{"compound": "α-cristobalite SiO₂(101) surface with 4.9 single silanol groups per nm²", "system": "Si atom (in C4H11NSi; bonded to H and N, and to O of the surface) of the adsorbed product of the step O-SiH2(NEt2)* + H → O-SiH(NEt2)* + H2 (earlier: SiH2(NEt2)2 binds at O-H and loses NEt2 as HNEt2), at a coverage of 0.61/nm²", "method": "r2SCAN ΔSCF on r2SCAN+rVV10 geometries", "remark": "not checked against measurements; the product may have lower forms", "core-level Si 2p3/2 binding-energy shift (relative to Si bonded to 2 H and 2 N in gaseous SiH2(NEt2)2) [eV]": 0.94, "initial-state part of the Si 2p3/2 shift (relative to Si bonded to 2 H and 2 N in gaseous SiH2(NEt2)2) [eV]": 1.67, "final-state (screening) part of the Si 2p3/2 shift (relative to Si bonded to 2 H and 2 N in gaseous SiH2(NEt2)2) [eV]": -0.73}